At the r²SCAN level, a (001)-oriented surface of IrMnHf$_2$ (space group Amm2, No. 38) shows a γ$_{surf}$ of 1.7 J/m2.

According to GGA-PBEsol, the (0001) surface of LuAl23B48 (space group R-3m) has a γ$_{surf}$ of 1.6 J/m2.

At the r²SCAN level, the (10-11) surface of Pd2Sn3 (space group P63/mmc) shows a γ$_{surf}$ of 0.9 J/m2.

According to r²SCAN, a (023)-oriented surface of Zr$_3$As (space group Cmcm, No. 63) has a γ$_{surf}$ of 1.9 J/m2.

According to r2SCAN+rVV10, the (120) surface of BSBr (space group Pca21) has a γ$_{surf}$ of 0.2 J/m2.

According to r²SCAN, a (21$\bar{3}$1)-oriented surface of Ga$_9$Cu$_2$Ir$_4$ (space group R3, No. 146) has a γ$_{surf}$ of 1.3 J/m2.

At the r²SCAN level, the (011) surface of Lu2SnO (space group Cmcm) shows a γ$_{surf}$ of 1.0 J/m2.

At the r²SCAN level, a (112)-oriented surface of Al$_2$ZrSi (space group Pmma, No. 51) shows a γ$_{surf}$ of 1.2 J/m2.

At the r²SCAN level, the (100) surface of Os4ZnAl6Si (space group P2) shows a γ$_{surf}$ of 2.5 J/m2.

According to r²SCAN, a (211)-oriented surface of OsZr (space group Pm$\bar{3}$m, No. 221) has a γ$_{surf}$ of 2.7 J/m2.

According to r²SCAN, the (100) surface of Ho2InGe2 (space group P4/mbm) has a γ$_{surf}$ of 0.8 J/m2.

At the r²SCAN level, a (0001)-oriented surface of Gd$_2$NH (space group R$\bar{3}$m, No. 166) (another cut) shows a γ$_{surf}$ of 0.7 J/m2.

Experiment gives GaAs (zinc-blende, F-43m) a surface energy of 0.86 J/m² ((110) face). At the r2SCAN+rVV10 level, a (21$\bar{3}$0)-oriented surface of WZ GaAs shows a γ$_{surf}$ of 0.8 J/m2.

According to r2SCAN+U, a (103)-oriented surface of Mn$_2$Ca$_5$O$_8$ (space group Immm, No. 71) (remark: perhaps lowered by a distortion) has a γ$_{surf}$ of 1.3 J/m2.

At the r2SCAN+rVV10 level, a (13$\bar{1}$)-oriented surface of Al$_2$Y$_2$SrGe$_2$Te$_3$ (space group Cm, No. 8) shows a γ$_{surf}$ of 0.7 J/m2.

According to r²SCAN, a (10$\bar{1}$)-oriented surface of AlLaBr$_6$ (space group P$\bar{1}$, No. 2) (remark: perhaps lowered by a distortion) has a γ$_{surf}$ of 0.1 J/m2.

At the r²SCAN level, the (112) surface of Zn2AlPN4 (space group I-4) (remark: may be polar) shows a γ$_{surf}$ of 2.7 J/m2.

At the r²SCAN level, a (21$\bar{3}$0)-oriented surface of AlLa$_3$N (space group P6$_3$/mmc, No. 194) shows a γ$_{surf}$ of 1.0 J/m2.

According to r2SCAN+rVV10, a (100)-oriented surface of TlSe-type In$_{0.5}$Ga$_{0.5}$Te has a γ$_{surf}$ of 0.3 J/m2.

According to r²SCAN, a (1$\bar{1}$0)-oriented surface of MoW$_3$Te$_{12}$O$_{48}$ (space group P$\bar{1}$, No. 2) has a γ$_{surf}$ of 1.2 J/m2.

According to r²SCAN, a (11$\bar{2}$1)-oriented surface of CuMgLa (space group P$\bar{6}$2m, No. 189) has a γ$_{surf}$ of 0.9 J/m2.

At the r²SCAN level, a (210)-oriented surface of Ga$_4$MgLi$_2$Te$_8$ (space group P1, No. 1) shows a γ$_{surf}$ of 0.4 J/m2.

According to GGA-PBEsol, a (102)-oriented surface of Ga$_6$PtK (space group P4/mmm, No. 123) (remark: perhaps lowered by a distortion) has a γ$_{surf}$ of 0.8 J/m2.

At the r²SCAN level, a (001)-oriented surface of Tl$_2$Pd$_2$OsZr$_2$ (space group I4/mmm, No. 139) shows a γ$_{surf}$ of 0.4 J/m2.

At the r²SCAN level, the (120) surface of LiCdTeBr (space group Pmn21) shows a γ$_{surf}$ of 0.2 J/m2.

At the r2SCAN+rVV10 level, a (110)-oriented surface of BiLaSr$_4$Te$_4$ (space group I4/m, No. 87) shows a γ$_{surf}$ of 0.6 J/m2.

At the r2SCAN+U+rVV10 level, a (001)-oriented surface of In$_2$MnI$_4$ (space group I$\bar{4}$2m, No. 121) shows a γ$_{surf}$ of 0.2 J/m2.

At the GGA-PBEsol level, a (110)-oriented surface of TiZrSi (space group I4/mmm, No. 139) shows a γ$_{surf}$ of 2.2 J/m2.

According to r2SCAN+rVV10, a (0001)-oriented surface of PbZnSrAs$_2$ (space group R$\bar{3}$m, No. 166) has a γ$_{surf}$ of 0.2 J/m2.

According to r²SCAN, a (001)-oriented surface of TaAgCa$_2$O$_6$ (space group P2$_1$/m, No. 11) (remark: may be polar) has a γ$_{surf}$ of 1.0 J/m2.

According to GGA-PBEsol, a (10$\bar{1}$)-oriented surface of Nd$_5$NSe$_4$ (space group C2/m, No. 12) has a γ$_{surf}$ of 0.6 J/m2.

According to r²SCAN, the (001) surface of KPdNb7O19 (space group Pc) has a γ$_{surf}$ of 1.0 J/m2.